Simulation summary

r²SCAN, with independent particles run on Au₂ZnGa₂ (P6₃/mmc) finished: extinction coefficient k of the film at 193 nm = 1.64, n (film, λ = 193 nm) = 0.91, thickness for OD 3 at 193 nm = 69 nm
r²SCAN with the gap of HSE06, with independent particles run on Mg3V2O8 (Cmce) finished: extinction coefficient k of the film at 193 nm = 0.87, n (film, λ = 193 nm) = 2.12
r²SCAN, with independent particles run on LaAl₂Si₂ (P3̄m1) finished: extinction coefficient k of the film at 193 nm = 2.43, n (film, λ = 193 nm) = 0.89, thickness for OD 3 at 193 nm = 47 nm
r²SCAN with the gap of HSE06, with independent particles run on PbSb₄S₇ (P3̄m1) finished: extinction coefficient k of the film at 193 nm = 1.86, n (film, λ = 193 nm) = 1.12
r²SCAN+U with the gap of HSE06, with independent particles run on SrAg₂MnV₂O₈ (C2/c) finished: extinction coefficient k of the film at 193 nm = 0.93, n (film, λ = 193 nm) = 2.26
r²SCAN, with independent particles run on La₂Mn₃IrSi₄ (P4̄m2) finished: extinction coefficient k of the film at 193 nm = 2.19, n (film, λ = 193 nm) = 1.86
r²SCAN with the gap of HSE06, with independent particles run on Y6IrO12 (R-3) finished: extinction coefficient k of the film at 193 nm = 0.42, n (film, λ = 193 nm) = 2.53
r²SCAN, with independent particles run on Ba₄Bi₃O₁₀ (I4/mmm) finished: extinction coefficient k of the film at 193 nm = 0.92, n (film, λ = 193 nm) = 2.26, thickness for OD 3 at 193 nm = 113 nm
r²SCAN with the gap of HSE06, with independent particles run on GeSiO₄ (P3₁21) finished: extinction coefficient k of the film at 193 nm = 0.00, n (film, λ = 193 nm) = 1.77
r²SCAN, with independent particles run on MgZrAl₂ (P4/mmm) finished: extinction coefficient k of the film at 193 nm = 2.81, n (film, λ = 193 nm) = 1.15, thickness for OD 3 at 193 nm = 39 nm
r²SCAN, with independent particles run on MnPd₇Ge₂ (I4/mmm) finished: extinction coefficient k of the film at 193 nm = 1.52, n (film, λ = 193 nm) = 1.22, thickness for OD 3 at 193 nm = 73 nm
r²SCAN+rVV10, with independent particles run on Ti₃Zn₂O (P4₁32) finished: extinction coefficient k of the film at 193 nm = 1.80, n (film, λ = 193 nm) = 1.19
r²SCAN with the gap of HSE06, with independent particles run on Gd₂HfO₅ (Cmcm) finished: extinction coefficient k of the film at 193 nm = 0.18, n (film, λ = 193 nm) = 2.56
r²SCAN, with independent particles run on cobalt (Fm3̄m) finished: extinction coefficient k of the film at 193 nm = 1.54, n (film, λ = 193 nm) = 1.32
r²SCAN, with independent particles run on BaGdPd₄Si₄ (P4/mmm) finished: extinction coefficient k of the film at 193 nm = 1.69, n (film, λ = 193 nm) = 1.63, thickness for OD 3 at 193 nm = 64 nm
r²SCAN, with independent particles run on MnPd₁₅Au₄ (P4/mmm) finished: extinction coefficient k of the film at 193 nm = 1.46, n (film, λ = 193 nm) = 1.10
r²SCAN, with independent particles run on Mg₂FeIr₅B₂ (P4/mbm) finished: extinction coefficient k of the film at 193 nm = 1.88, n (film, λ = 193 nm) = 1.73, thickness for OD 3 at 193 nm = 57 nm
r²SCAN, with independent particles run on LiPrSb (P4/nmm) finished: extinction coefficient k of the film at 193 nm = 1.95, n (film, λ = 193 nm) = 1.21, thickness for OD 3 at 193 nm = 57 nm
r²SCAN+rVV10 with the gap of HSE06, with independent particles run on chalcopyrite MgSnSb₂ finished: extinction coefficient k of the film at 193 nm = 2.30, n (film, λ = 193 nm) = 1.04
r²SCAN, with independent particles run on Nd₅Pb₂Sn₂ (Cmce) finished: extinction coefficient k of the film at 193 nm = 2.19, n (film, λ = 193 nm) = 0.89, thickness for OD 3 at 193 nm = 52 nm
r²SCAN with the gap of HSE06, with independent particles run on Zn3WN4 (Pmn21) finished: extinction coefficient k of the film at 193 nm = 1.34, n (film, λ = 193 nm) = 2.71
r²SCAN, with independent particles run on NbVP (Pnma) finished: extinction coefficient k of the film at 193 nm = 2.14, n (film, λ = 193 nm) = 2.32
r²SCAN, with independent particles run on NdCdSn (I4/mmm) finished: extinction coefficient k of the film at 193 nm = 2.18, n (film, λ = 193 nm) = 0.91, thickness for OD 3 at 193 nm = 52 nm
r²SCAN, with independent particles run on Sc₃ZnN (Pm3̄m) finished: extinction coefficient k of the film at 193 nm = 1.83, n (film, λ = 193 nm) = 1.16, thickness for OD 3 at 193 nm = 61 nm